Ti3AlC2(0001) (P63/mmc)/LiAlSi(110) (F-43m) interface by r2SCAN+rVV10 (remark: this method failed a lab check: work of separation) → work of separation 2.94 J/m²
CoAl(110) on TaC(110) (rock salt structure) by r2SCAN+rVV10 → work of separation 4.01 J/m², work of adhesion (at most twice the metal's surface energy) 4.01 J/m², contact angle 60 degrees, spacing 2.02 Å
CaSi in contact with Si(111), with interfacial Al by r2SCAN with HSE06 band edges (remark: this method failed its lab check) → electron barrier 0.38 eV, hole barrier 0.74 eV
Tl(0001) on KBr(001) (rock salt structure) by r2SCAN+rVV10 (remark: this method failed a lab check: a work of adhesion's change between two substrates) → work of separation 0.25 J/m², work of adhesion (at most twice the metal's surface energy) 0.25 J/m², contact angle 117 degrees
Au(001)/BeO(11−20) (wurtzite type) interface by r2SCAN+rVV10 → spacing 2.69 Å
ZnTe(100) (F-43m)/InP(100) (F-43m), coincidence cell 2 by r2SCAN+rVV10 (remark: this method missed its lab check) → conduction offset (film less substrate) 1.18 eV
a-P0.6Ho0.4O2.1/GaN stack by r2SCAN with hybrid band edges (remark: a learned potential made the glass; this method failed a lab check: barrier for electrons; 4f levels left out) → electron barrier 3.746 eV
RbHgF3(110) (Pm-3m)/MgF2(110) (P42/mnm) by r2SCAN+rVV10 with HSE06 band edges → valence offset (film less substrate) 3.20 eV, conduction offset (film less substrate) -4.21 eV